formula	symmetry	case	theory	remark	result	observed
OsReO6	-	two-dimensional crystal, +1.6% biaxial strain in its plane	PBEsol	doubtful: two programs disagree under PBEsol	strain energy 9.155 meV per atom	-
β-Y2Si2O7	#12	-	r2SCAN	-	bulk modulus B_0 149 GPa	Y2Si2O7 (γ, P21/c): bulk modulus 112 GPa (ceramic)
Ag2CuSiSTe3	#8	-	r2SCAN	-	electronic density of states near the Fermi level (within about 0.2 eV) 0.413 states/eV per atom	-
Sr3PbHf2O9	#164	-	PBEsol	without LO-TO splitting	highest optical phonon frequency at Γ 841 cm-1	-
GeSi5	#21	-	HSE06	-	electron effective mass m* 0.34 m_0	-
InN	#187	-	OFR2	-	calculated bandgap 0.00 eV	InN (wurtzite, P63mc): band gap 0.7 eV (298 K, approximate)
Pd3InSn2	#187	-	PBEsol	-	electronic density of states near the Fermi level (within about 0.4 eV) 0.509 states/eV per atom	-
Lu2TaN3O	#71	-	HSE06	-	electron effective mass m* 0.25 m_0	-
Cu2HgSiSeS2Te	#8	+2% uniaxial strain along [001]	HSE06	-	calculated lowest direct bandgap 1.292 eV; strain energy 1.718 meV per atom; uniaxial stress (tension positive) 1.239 GPa	-
O1-NiO2	-	+0.8% uniaxial strain along [1-100]	rVV10	doubtful: it relaxed to a cell whose proportions differ from the given one's by over 8%	electron effective mass m* 0.74 m_0	-
FrCrTe2	#166	on the lattice of FrCrSe2	PBEsol+SOC	-	magnetization M 0.74 Bohr magnetons per atom	-
V3ZrS8	#166	-	r²SCAN+D3(BJ)	-	volume per atom 19.2 A^3/atom	-
CsTlIn2ICl3	#1	P1 order with 45% unlike pairs	r2SCAN	-	ΔE relative to the Pm configuration -25.74 meV per atom	-
HfGe2SiO8	#65	-	PBEsol	-	electron effective mass m* 0.32 m_0	-
LiBaAgHfS4	#112	-	HSE06	-	strong-absorption onset (α = 10 μm⁻¹) 3.768 eV; reflectance R at λ = 589 nm 15.96 %; refractive index n (λ = 589 nm) 2.331; extinction coefficient at 589 nm 0.000; refractive index n (λ = 193 nm) 2.129; extinction coefficient at 193 nm 1.544	-
PbGeSi	#164	-2.4% biaxial strain in the (0001) plane	r2SCAN	-	a-axis length 3.700 angstrom; unit cell dimension c 13.41 angstrom; ρ_calc 6.431 g cm⁻³; mean NN distance 2.500 angstrom; distance from lead to the closest atom in its first coordination shell 2.802 angstrom; maximum first-shell bond length around lead 2.802 angstrom	-